Calculated properties

crystal & space group & theory & result \\
\hline
Ti$_{2}$GeH & #140 & r2SCAN meta-GGA & Ge NQCC (absolute value) 61.3 MHz; Ge NQR frequency ν$_{NQR}$ (highest line) 10.2 MHz; EFG V$_{zz}$ (H) 0.30 ×10²¹ V/m²; H quadrupolar asymmetry parameter η$_{Q}$ 0.00; H NQCC (absolute value) 0.021 MHz; H NQR frequency ν$_{NQR}$ (highest line) 0.015 MHz \\
Sr2MgRh4Sb3 & P-4m2 & r2SCAN meta-GGA & Mg NQCC (absolute value) 2.63 MHz; Mg NQR frequency ν$_{NQR}$ (highest line) 0.790 MHz \\
La6CoRu2 & P21/c & r2SCAN meta-GGA & Ru NQCC (absolute value) 101 MHz; Ru NQR frequency ν$_{NQR}$ (highest line) 30.3 MHz \\
MnAlPa2O8 & C2/m & r2SCAN meta-GGA & Al NQCC (absolute value) 20.2 MHz; Al NQR frequency ν$_{NQR}$ (highest line) 6.05 MHz \\
Li2ZrGeS4 & P2/m & r2SCAN meta-GGA & Ge NQCC (absolute value) 7.84 MHz; Ge NQR frequency ν$_{NQR}$ (highest line) 1.30 MHz \\
LaNiAg & #63 & r2SCAN meta-GGA & Ni NQCC (absolute value) 20.6 MHz; Ni NQR frequency ν$_{NQR}$ (highest line) 10.7 MHz; EFG V$_{zz}$ (Ag) -2.69 ×10²¹ V/m²; Ag quadrupolar asymmetry parameter η$_{Q}$ 0.34 \\
LiMgAlH$_{6}$ & #150 & r2SCAN meta-GGA & Mg NQCC (absolute value) 1.68 MHz; Mg NQR frequency ν$_{NQR}$ (highest line) 0.503 MHz \\
CaNiRuP$_{2}$ & #119 & r2SCAN meta-GGA & Ni NQCC (absolute value) 5.89 MHz; Ni NQR frequency ν$_{NQR}$ (highest line) 2.95 MHz; EFG V$_{zz}$ (Ru) -2.28 ×10²¹ V/m²; Ru quadrupolar asymmetry parameter η$_{Q}$ 0.00; Ru NQCC (absolute value) 25.3 MHz; Ru NQR frequency ν$_{NQR}$ (highest line) 7.59 MHz \\
V2MoO8 & Cmm2 & r²SCAN+rVV10 & Mo NQCC (absolute value) 6.89 MHz; Mo NQR frequency ν$_{NQR}$ (highest line) 2.05 MHz \\
C$_{18}$H$_{14}$N$_{4}$OS & #4 & r²SCAN+rVV10 & S NQCC (absolute value) 27.8 MHz; S NQR frequency ν$_{NQR}$ (highest line) 15.9 MHz \\
TlAg$_{2}$IBr$_{2}$ & #11 & r²SCAN+rVV10 & I NQCC (absolute value) 496 MHz; I NQR frequency ν$_{NQR}$ (highest line) 147 MHz \\
diaspore (AlO(OH)) & - & r2SCAN meta-GGA & H NQCC (absolute value) 0.194 MHz; H NQR frequency ν$_{NQR}$ (highest line) 0.146 MHz \\
Ga$_{2}$Al$_{2}$As$_{2}$O$_{9}$ & #55 & r2SCAN meta-GGA & Al NQCC (absolute value) 4.48 MHz; Al NQR frequency ν$_{NQR}$ (highest line) 1.29 MHz; EFG V$_{zz}$ (As) -26.3 ×10²¹ V/m²; As quadrupolar asymmetry parameter η$_{Q}$ 0.01; As NQCC (absolute value) 198 MHz; As NQR frequency ν$_{NQR}$ (highest line) 98.8 MHz \\
BaCe$_{2}$MnS$_{5}$ & #140 & r2SCAN meta-GGA & Mn NQCC (absolute value) 28.6 MHz; Mn NQR frequency ν$_{NQR}$ (highest line) 8.56 MHz \\
Ba2CoGe2O7 & P-421m & r²SCAN+U & Co NQCC (absolute value) 53.8 MHz; Co NQR frequency ν$_{NQR}$ (highest line) 11.5 MHz; EFG V$_{zz}$ (Ge) 8.74 ×10²¹ V/m²; Ge quadrupolar asymmetry parameter η$_{Q}$ 0.73; Ge NQCC (absolute value) 41.4 MHz; Ge NQR frequency ν$_{NQR}$ (highest line) 6.60 MHz \\
NiRuZnGa & #47 & r2SCAN meta-GGA & Ru NQCC (absolute value) 22.4 MHz; Ru NQR frequency ν$_{NQR}$ (highest line) 6.72 MHz; EFG V$_{zz}$ (Zn) 4.12 ×10²¹ V/m²; Zn quadrupolar asymmetry parameter η$_{Q}$ 0.07; Zn NQCC (absolute value) 12.2 MHz; Zn NQR frequency ν$_{NQR}$ (highest line) 3.64 MHz \\
Mn$_{2}$Pt$_{8}$Zn & #12 & r2SCAN meta-GGA & Zn NQCC (absolute value) 3.10 MHz; Zn NQR frequency ν$_{NQR}$ (highest line) 0.838 MHz \\
tetragonal SrTiO3 & I4/mcm & r2SCAN meta-GGA & Ti NQCC (absolute value) 0.618 MHz; Ti NQR frequency ν$_{NQR}$ (highest line) 0.132 MHz \\
Hf$_{3}$Zn$_{2}$Al & #123 & r2SCAN meta-GGA & Al NQCC (absolute value) 7.65 MHz; Al NQR frequency ν$_{NQR}$ (highest line) 2.30 MHz \\
ScMnGa & #194 & r2SCAN meta-GGA & Mn NQCC (absolute value) 49.4 MHz; Mn NQR frequency ν$_{NQR}$ (highest line) 14.7 MHz; EFG V$_{zz}$ (Ga) 8.33 ×10²¹ V/m²; Ga quadrupolar asymmetry parameter η$_{Q}$ 0.17; Ga NQCC (absolute value) 34.5 MHz; Ga NQR frequency ν$_{NQR}$ (highest line) 17.3 MHz \\
K2NaPuBr6 & P2_1/c & r²SCAN+U & Na NQCC (absolute value) 0.276 MHz; Na NQR frequency ν$_{NQR}$ (highest line) 0.142 MHz \\
BaLaCuSe$_{3}$ & #63 & r²SCAN+rVV10 & La NQCC (absolute value) 13.8 MHz; La NQR frequency ν$_{NQR}$ (highest line) 2.91 MHz; EFG V$_{zz}$ (Cu) -1.53 ×10²¹ V/m²; Cu quadrupolar asymmetry parameter η$_{Q}$ 0.27; Cu NQCC (absolute value) 8.15 MHz; Cu NQR frequency ν$_{NQR}$ (highest line) 4.13 MHz \\
Zr$_{6}$ON$_{2}$ & #58 & r2SCAN meta-GGA & N NQCC (absolute value) 0.321 MHz; N NQR frequency ν$_{NQR}$ (highest line) 0.265 MHz \\
Ca$_{2}$Ir$_{2}$Ge$_{2}$B & #12 & r2SCAN meta-GGA & Ge NQCC (absolute value) 45.9 MHz; Ge NQR frequency ν$_{NQR}$ (highest line) 7.31 MHz; EFG V$_{zz}$ (B) -2.63 ×10²¹ V/m²; B quadrupolar asymmetry parameter η$_{Q}$ 0.26; B NQCC (absolute value) 2.58 MHz; B NQR frequency ν$_{NQR}$ (highest line) 1.30 MHz \\
Pd$_{8}$In$_{2}$S & #123 & r2SCAN meta-GGA & S NQCC (absolute value) 0.171 MHz; S NQR frequency ν$_{NQR}$ (highest line) 0.086 MHz \\
ZrNi$_{2}$Ir & #123 & r2SCAN meta-GGA & Ni NQCC (absolute value) 5.25 MHz; Ni NQR frequency ν$_{NQR}$ (highest line) 2.63 MHz \\
ScCoIn$_{5}$ & #123 & r2SCAN meta-GGA & Co NQCC (absolute value) 6.30 MHz; Co NQR frequency ν$_{NQR}$ (highest line) 1.35 MHz \\
Hf3Rh2CuZn3 & P-62m & r2SCAN meta-GGA & Zn NQCC (absolute value) 6.54 MHz; Zn NQR frequency ν$_{NQR}$ (highest line) 1.77 MHz \\
La3(TeO6)(BO3) & P63 & r2SCAN meta-GGA & B NQCC (absolute value) 2.62 MHz; B NQR frequency ν$_{NQR}$ (highest line) 1.31 MHz; EFG V$_{zz}$ (Te) -1.59 ×10²¹ V/m²; Te quadrupolar asymmetry parameter η$_{Q}$ 0.00 \\
Nd(NO3)(SO4)·3H2O & P21/m & r²SCAN+rVV10 & S NQCC (absolute value) 1.17 MHz; S NQR frequency ν$_{NQR}$ (highest line) 0.590 MHz \\
La2CuO4 & Cmce & r²SCAN+U & Cu NQCC (absolute value) 66.9 MHz; Cu NQR frequency ν$_{NQR}$ (highest line) 33.5 MHz \\
NaLaEuH6 & P3 & r2SCAN meta-GGA & La NQCC (absolute value) 43.7 MHz; La NQR frequency ν$_{NQR}$ (highest line) 9.37 MHz; EFG V$_{zz}$ (Eu) -2.01 ×10²¹ V/m²; Eu quadrupolar asymmetry parameter η$_{Q}$ 0.00; Eu NQCC (absolute value) 43.9 MHz; Eu NQR frequency ν$_{NQR}$ (highest line) 13.2 MHz \\